First-principles data

monoclinic HfO₂(111̄) on top of hexagonal CdS(101̄0)
functional: r²SCAN+rVV10 with HSE06 band edges
valence offset (film less substrate): -1.83 eV
conduction offset (film less substrate): 1.64 eV

cubic Ba₂MgWO₆(110) on top of orthorhombic CsS(011)
functional: r²SCAN+rVV10 with HSE06 band edges
valence offset (film less substrate): -2.40 eV
conduction offset (film less substrate): -0.81 eV

cubic K₂SiF₆(111) on top of hexagonal WSe₂(0001)
functional: r²SCAN+rVV10 with HSE06 band edges
valence offset (film less substrate): -4.74 eV
conduction offset (film less substrate): 4.05 eV

rhombohedral CaSnF₆(011̄2) on top of orthorhombic CsS(011)
functional: r²SCAN+rVV10 with HSE06 band edges
valence offset (film less substrate): -6.58 eV
conduction offset (film less substrate): -1.31 eV

orthorhombic InGaN₂(010) [wurtzite (10-10)] on top of TiO₂(100) (P4₂/mnm)
functional: r²SCAN+rVV10 with HSE06 band edges
valence offset (film less substrate): 1.39 eV
conduction offset (film less substrate): -0.39 eV

half-Heusler YPtSb(100) on top of chalcopyrite MgGeP₂(110)
functional: r²SCAN+rVV10 with HSE06 band edges
valence offset (film less substrate): 1.06 eV
conduction offset (film less substrate): -0.38 eV

tetragonal SnO(001) on top of tetragonal InGaP₂(100) [zincblende (110)]
functional: r²SCAN+rVV10 with HSE06 band edges
valence offset (film less substrate): 0.26 eV
conduction offset (film less substrate): -1.28 eV

cubic CdS(110) on top of cubic CdSe(110), fit 2
functional: HSE06
remark: this method missed its lab check
valence offset (film less substrate): -0.55 eV
conduction offset (film less substrate): 0.17 eV

F-43m InSb(110) on P-4m2 AlInAs2(112) [zincblende (110)]
functional: r²SCAN+rVV10 with HSE06 band edges
valence offset (film less substrate): 0.42 eV
conduction offset (film less substrate): -0.89 eV

Pca21 PtGeSe(010) on Pa-3 RuSe2(100)
functional: r²SCAN+rVV10 with HSE06 band edges
valence offset (film less substrate): 0.83 eV
conduction offset (film less substrate): 0.50 eV

chalcopyrite CuInTe₂(110) on top of tetragonal CdSnAs₂(110)
functional: HSE06
remark: not checked against measurements
valence offset (film less substrate): 0.18 eV
conduction offset (film less substrate): 0.82 eV

Fd-3m Si(111) on Cmcm Ta3N5(001)
functional: r²SCAN+rVV10 with HSE06 band edges
valence offset (film less substrate): 1.14 eV
conduction offset (film less substrate): 0.02 eV